DFT results

* cubic Si [#227], Hf interstitial at the Lomer dislocation, Burgers vector 1/2⟨110⟩, line along ⟨110⟩, glide plane (001), core structure: 5/7 ring, one defect per 15.4 Å of line: HSE06 on r2SCAN geometries (remark: the same calculation in r2SCAN missed its lab check; may be much too strong, as the cell's other dislocations add to the shear; the crystal between the cell's cores is strongly sheared) binding energy to the dislocation (positive if they attract, Fermi level 0.23 eV above the valence band) 1.38 eV, binding energy to the dislocation (positive if they attract, Fermi level 0.93 eV above the valence band) 2.00 eV
* GaAs [F-43m], Ga vacancy at the Ga core of the perfect 60° dislocation, Burgers vector 1/2⟨110⟩, line along ⟨110⟩, glide plane (111), core structure: glide set, with a 5/7 ring and a single period, one defect per 16.0 Å of line: r²SCAN (remark: this method missed its lab check in Si; includes the potential of a charged line, which depends on the cell) binding energy to the dislocation (positive if they attract, Fermi level at mid-gap, charge -1 at the core and -2 in the bulk) 2.29 eV, binding energy to the dislocation (positive if they attract, charge -1) 2.47 eV, binding energy to the dislocation (positive if they attract, charge -3) 1.51 eV
* cubic GaSb [#216], carbon on the antimony sublattice at the Sb-core 90° Shockley partial dislocation, Burgers vector 1/6⟨112⟩, line along ⟨110⟩, glide plane (111), core structure: glide set, with the double-period reconstruction, one defect per 17.3 Å of line: dielectric-dependent r2SCAN hybrid on r2SCAN geometries (remark: the same calculation in r2SCAN missed its lab check in Si; includes the potential of a charged line, which depends on the cell; an electronic state is unsure) binding energy to the dislocation (positive if they attract, charge -1) 0.97 eV
* cubic SiC [#216], substitutional P on the Si site at the C core of the Lomer edge dislocation, Burgers vector 1/2⟨110⟩, line along ⟨110⟩, glide plane (001), core structure: 5/7 ring, one defect per 12.3 Å of line: HSE06 on r2SCAN geometries (remark: the same calculation in r2SCAN missed its lab check in Si; the crystal between the cell's cores is strongly sheared) binding energy to the dislocation (positive if they attract, Fermi level 0.34 eV above the valence band) 0.69 eV, binding energy to the dislocation (positive if they attract, Fermi level 2.18 eV above the valence band) 0.69 eV
* cubic Al [#225], Al-site Mo impurity at the 60° dislocation (b = 1/2⟨110⟩), slip vector 1/2⟨110⟩ on (111), line sense along ⟨110⟩, one defect per 8.5 Å of dislocation length: r2SCAN on PBEsol geometries (remark: this method missed its lab check; only the best place tried, as it's hardly bound or is repelled) binding energy to the dislocation (positive if they attract) -0.01 eV
* cubic InP [#216], V_In at the P core of the Lomer edge dislocation, Burgers vector 1/2⟨110⟩, line along ⟨110⟩, glide plane (001), core structure: 5/7 ring, one defect per 16.7 Å of line: HSE06 on r2SCAN geometries (remark: the same calculation in r2SCAN missed its lab check in Si; includes the potential of a charged line, which depends on the cell; the crystal between the cell's cores is strongly sheared; a neighbour fills the vacancy at the core or in the bulk) binding energy to the dislocation (positive if they attract, charge +1) 2.28 eV
* cubic AlAs [#216], oxygen on the arsenic sublattice at the As-core 90° Shockley partial dislocation, Burgers vector 1/6⟨112⟩, line along ⟨110⟩, glide plane (111), core structure: glide set, with the double-period reconstruction, one defect per 16.1 Å of line: dielectric-dependent r2SCAN hybrid on r2SCAN geometries (remark: the same calculation in r2SCAN missed its lab check in Si; includes the potential of a charged line, which depends on the cell) binding energy to the dislocation (positive if they attract, Fermi level at mid-gap, charge -1 at the core and +1 in the bulk) 2.64 eV
* cubic Ta [#229], substitutional Re (Ta site) at the mixed-character 1/2⟨111⟩ dislocation with 71° between line and Burgers vector, slip vector 1/2⟨111⟩ on (110), line sense along ⟨111⟩, one defect per 8.5 Å of dislocation length: RPBE on PBEsol geometries (remark: the same calculation in r2SCAN missed its lab check) binding energy to the dislocation (positive if they attract) 0.10 eV
* cubic Mo [#229], substitutional Ga (Mo site) at the mixed-character 1/2⟨111⟩ dislocation with 71° between line and Burgers vector, slip vector 1/2⟨111⟩ on (110), line sense along ⟨111⟩, one defect per 8.1 Å of dislocation length: r2SCAN on PBEsol geometries (remark: this method missed its lab check in other metals) binding energy to the dislocation (positive if they attract) 0.70 eV
* hexagonal GaN [#186], Co_Ga at an (a+c)-type threading mixed dislocation, 1/3⟨11-23⟩ dislocation on (11̄00), line parallel to [0001], energetically preferred core among those found, defect–defect distance along the line 10.4 Å: r²SCAN (remark: this method missed its lab check in Si; an electronic state is unsure; may not be converged with the cell's size; the clean core glided as it trapped holes) binding energy to the dislocation (positive if they attract, Fermi level 0.5 eV above the valence band) 1.46 eV, binding energy to the dislocation (positive if they attract, Fermi level 1.99 eV above the valence band) 1.03 eV
* cubic Nb [#229], substitutional Sc (Nb site) at the mixed-character 1/2⟨111⟩ dislocation with 71° between line and Burgers vector, slip vector 1/2⟨111⟩ on (110), line sense along ⟨111⟩, one defect per 8.5 Å of dislocation length: r2SCAN on PBEsol geometries (remark: this method missed its lab check in other metals) binding energy to the dislocation (positive if they attract) 0.50 eV
* cubic Au [#225], Au-site Y impurity at the 60° dislocation (b = 1/2⟨110⟩), slip vector 1/2⟨110⟩ on (111), line sense along ⟨110⟩, one defect per 8.7 Å of dislocation length: GGA-PBEsol (remark: the same calculation in r2SCAN missed its lab check in other metals) binding energy to the dislocation (positive if they attract) 0.32 eV
* hexagonal AlN [#186], H interstitial at the c-type screw TD, Burgers vector b = [0001], ξ ∥ [0001], most stable core structure found, defect spacing of 10.0 Å along the dislocation line: dielectric-dependent r2SCAN hybrid on r2SCAN geometries (remark: the same calculation in r2SCAN missed its lab check in Si) binding energy to the dislocation (positive if they attract, charge +1) 2.40 eV
* BP [F-43m], interstitial Cu at the P core of the 30° Shockley partial, Burgers vector 1/6⟨112⟩, line along ⟨110⟩, glide plane (111), core structure: glide set, with its core atoms paired along the line, one defect per 12.8 Å of line: HSE06 on r2SCAN geometries (remark: the same calculation in r2SCAN missed its lab check in Si; includes the potential of a charged line, which depends on the cell) binding energy to the dislocation (positive if they attract, Fermi level at mid-gap, charge -1 at the core and +1 in the bulk) 1.44 eV, binding energy to the dislocation (positive if they attract, charge +1) 1.04 eV
* cubic Ge [#227], Bi dopant at an Ge lattice site, 1/2⟨110⟩{001} Lomer edge dislocation,, Burgers vector 1/2⟨110⟩, line along ⟨110⟩, glide plane (001), core structure: 5/7 ring, one defect per 16.1 Å of line: r²SCAN (remark: this method missed its lab check in Si; the clean dislocation would itself be charged; the crystal between the cell's cores is strongly sheared) binding energy to the dislocation (positive if they attract, charge +1) 0.79 eV
* cubic GaP [#216], In_Ga substitutional defect at a 30° Shockley partial with P core, Burgers vector 1/6⟨112⟩, line along ⟨110⟩, glide plane (111), core structure: glide set, with its core atoms paired along the line, one defect per 15.4 Å of line: HSE06 on r2SCAN geometries (remark: the same calculation in r2SCAN missed its lab check in Si) binding energy to the dislocation (positive if they attract, charge 0) 0.25 eV
* Pt [Fm-3m], interstitial S at the 1/2⟨110⟩ 60° dislocation, Burgers vector 1/2⟨110⟩, line along ⟨110⟩, glide plane (111), one defect per 8.3 Å of line: r2SCAN on PBEsol geometries (remark: this method missed its lab check in other metals) binding energy to the dislocation (positive if they attract) 3.44 eV
* hexagonal ZnO [#186], Zn vacancy at the perfect screw dislocation in the basal plane, Burgers vector 1/3⟨11-20⟩, line along ⟨11-20⟩, core structure: shuffle set, in the middle of a six-membered ring, one defect per 12.9 Å of line: HSE06 on r2SCAN geometries (remark: the same calculation in r2SCAN missed its lab check in Si) binding energy to the dislocation (positive if they attract, charge -2) 1.00 eV, binding energy to the dislocation (positive if they attract, charge 0) 1.22 eV, binding energy to the dislocation (positive if they attract, charge -1) 1.04 eV
* cubic C [#227], O dopant at an C lattice site, 1/2⟨110⟩{001} Lomer edge dislocation,, Burgers vector 1/2⟨110⟩, line along ⟨110⟩, glide plane (001), core structure: 5/7 ring, one defect per 10.1 Å of line: r²SCAN (remark: this method missed its lab check in Si; the crystal between the cell's cores is strongly sheared) binding energy to the dislocation (positive if they attract, charge 0) 4.18 eV, binding energy to the dislocation (positive if they attract, charge +1) 3.11 eV, binding energy to the dislocation (positive if they attract, charge -1) 5.03 eV
* cubic Ir [#225], Ir-site In impurity at the edge dislocation (b = 1/2⟨110⟩), slip vector 1/2⟨110⟩ on (111), line sense along ⟨112⟩, one defect per 9.4 Å of dislocation length: GGA-PBEsol (remark: the same calculation in r2SCAN missed its lab check in other metals) binding energy to the dislocation (positive if they attract) 1.24 eV